With detailed balance with unit sticking on RPBE//rev-vdW-DF2, we obtain for Zn adatom on Co(0001) (remark: the same calculation in rev-vdW-DF2 missed its lab check on binding energies) a base-10 logarithm of the desorption rate constant in s⁻¹ at 200 °C of 3.9, a base-10 logarithm of the desorption rate constant in s⁻¹ at 300 °C of 5.6 and a base-10 logarithm of the desorption rate constant in s⁻¹ at 400 °C of 6.8.
Calculations on an O atom (bonded to 1 Ga and 3 Zn at 1.89 to 2.06 Å) in amorphous Ga-Zn oxide (Ga:Zn = 1:2) (defect-free, quenched sample 1) with r²SCAN (remark: such values missed their lab check; a learned potential made the glass) yield a ¹⁷O quadrupolar coupling constant C_Q of -2.43 MHz and an EFG asymmetry parameter η of 0.77.
With LAK on r2SCAN geometries, we obtain for a Zn atom (bonded to 4 O; 3.30 Å from the defect) at interstitial H (charge -1; as a hydroxyl; nearest metals Zn at 2.4 Å, Zn at 2.4 Å, Zn at 2.6 Å, Zn at 2.6 Å and Zn at 3.3 Å) in amorphous Ga-Zn oxide (Ga:Zn = 1:5) (remark: such values missed their lab check; a learned potential made the glass; it may ionize in a larger cell; metals trap two of the electrons, and in HSE06 such forms are almost never as stable as charge +1; includes a lasting rearrangement of the glass) a ⁶⁷Zn C_Q of 24.9 MHz.
With PBE0-D3(BJ)/SMD//B3LYP-D4, we obtain for Ge-H scission by OH⁻ (aq., GeH(SiH3)(OH)-H cluster for SiGe) (3 added explicit waters, c(etchant) = 1 mol/L, along the associative path) (remark: this method missed its lab check; rough, as its top isn't a saddle; ωB97M-V's barriers for Ge and SiGe are far above those from measured etch rates) a maximum Gibbs energy rise from the reactants or any minimum to a later transition state at 25 °C of 100.9 kJ/mol and a decadic logarithm of the Eyring–Polanyi rate per bond in s⁻¹ at 25 °C with etchant at 1 mol dm⁻³ of -4.9.
Calculations on the reaction O-H* + Si(nPr)(OMe)3 → O-Si(nPr)(OMe)2* + MeOH (Si(nPr)(OMe)3 = trimethoxy(propyl)silane) on TiN(111) + 1 ML O (next-layer N sites) + 1/3 ML H (on O) (A = 0.93 nm² per cell) with RPBE//r2SCAN+rVV10 (remark: r2SCAN+rVV10 missed its lab check on barriers) yield a transition-state energy relative to the separated reactants of 1.74 eV.
With RPBE on rescaled r2SCAN geometries, we obtain for a freestanding 1.05 nm (110) film of cubic AlRh (Pm-3m) (5 layers of atoms, upper face decorated with ordered fluorine adatoms (8 nm⁻²), J ∥ [1-10], T = 300 K) (remark: not checked against measurements) a conductance per unit width in the ballistic limit of 5.05 G₀/nm, an area-specific ballistic conductance G_bal/A of 0.367 ×10¹⁵ S/m², a specific ballistic conductance (G/A) divided by its bulk value of 0.874, a relative conductivity σ/σ_bulk (constant-τ approximation, same τ for both) of 0.570 and a G_bal/G_bal,clean along the same crystal direction of 0.958.
With ωB97X-D3(BJ), we obtain for the activated complex of the bimolecular gas-phase abstraction in which NbF5 and SiCl3 react to form NbF4 and SiCl3F (on the S = 1/2 spin surface) a magnitude of ν_imag of 123 1/cm, a Nb–Si bond length (additional bond between the reactants) of 2.82 Å, a Mayer bond order of the additional Nb–Si bond between the two reactants of 0.42, a total Hirshfeld charge of the reactant 1 fragment of -0.14 e and a spin density summed over the first reactant's atoms of 0.43.
With RPA+rSE@PBEsol//r2SCAN+rVV10, we obtain for RuCp2 adsorbed on dried amorphous SiO2, with strained, exposed Si and 1.4 free OH per nm² (associative (non-dissociative) adsorption at 0.69 nm⁻²) (remark: not checked against measurements; one small patch, and a learned potential made the glass; the surface is metastable, as it has a lower form) a binding energy to the surface (negative if bound) of -0.75 eV.